Calculated properties

Formula; Case; Method; Remark; Result
clean Si(100)-p(2×2) surface with asymmetric dimers; "Br atom (in Br3Ti; bonded to Ti) of reacted TiBr4 (split into Br3Ti (on Si) and Br (on Si)), surface concentration Γ = 0.85 nm⁻²"; PBEsol ΔSCF on r2SCAN+rVV10 geometries; "not checked against measurements; other products may be lower; less sure, as electrons probably drifted into a level that the hole pulls down"; Br 3d5/2 core-level shift (CLS) from the line of Br bound to Ti in gas-phase TiBr₄ -2.13 eV
TiN(111) slab capped by a complete O plane in place of the next N plane, with one O–H bond per three capping O atoms; "Br atom (no bond to the surface; accepting 2 H bonds from O) of reacted HBr (split into Br (with no bond to the surface) and H (on O)), surface concentration Γ = 1.08 nm⁻²"; r2SCAN ΔSCF on r2SCAN+rVV10 geometries; "not checked against measurements; an idealized termination; other products may be lower"; "ΔBE(Br 3d5/2) vs. Br bonded to H in HBr(g) (adsorbate-free surface work function Φ added) -5.92 eV; initial-state contribution to the bromine 3d5/2 chemical shift from bromine bonded to hydrogen in HBr vapour, corrected by adding the adsorbate-free substrate's work function -3.22 eV; final-state term of ΔBE(Br 3d5/2) vs. Br bonded to H in gas-phase HBr, after adding the work function Φ of the adsorbate-free surface -2.70 eV"
OH-terminated amorphous SiO₂ (4.1 OH nm⁻²); "Br atom (in Br2Hf; bonded to Hf; one of 2 alike) of the adsorbed product of the step O-H* + O-HfBr3* → (O)2HfBr2* + HBr (earlier: HfBr4 binds at O-H and loses Br as HBr), surface concentration Γ = 0.69 nm⁻²"; HSE06 ΔSCF on r2SCAN+rVV10 geometries; "not checked against measurements; one small patch, and a learned potential made the glass; the surface is metastable, as it has a lower form; the product may have lower forms"; Br 3d5/2 core-level shift (CLS) from the line of Br bound to Hf in gas-phase HfBr₄ -0.61 eV
clean Cu(111); Br atom (bonded to Al, and to 3 Cu of the surface) of intact adsorbed AlBr3, surface concentration Γ = 1.14 nm⁻²; r2SCAN ΔSCF on r2SCAN+rVV10 geometries; not checked against measurements; "ΔBE(Br 3d5/2) vs. Br bonded to Al in AlBr₃(g) (adsorbate-free surface work function Φ added) -2.57 eV; initial-state contribution to the bromine 3d5/2 chemical shift from bromine bonded to aluminum in AlBr₃ vapour, corrected by adding the adsorbate-free substrate's work function 0.47 eV; final-state term of ΔBE(Br 3d5/2) vs. Br bonded to Al in gas-phase AlBr₃, after adding the work function Φ of the adsorbate-free surface -3.04 eV"